Computed values

| Crystal | System | Theory | Remark | Relative energy of the transition state (zero: separated neutral site and HF gas molecule) [eV] |
|---|---|---|---|---|
| non-defective Al-O bond near the Al2SiO5-on-GaN(0001) interface | 1.4 Å into the amorphous Al2SiO5 from interface 1, the Ga face, (0001), of GaN against Al2SiO5, total charge 0, reaction: among the atoms of Al-O + HF, a step that breaks O-H, O-Al, O-Al, Al-F, Al-O and Al-F and forms O-H, Al-O, Al-F and Al-O | r2SCAN+rVV10 | one path at one site in one model; a more direct path may be much lower; an end point may not be fully relaxed; more than one step, with one saddle converged; not checked against measurements | 1.08 |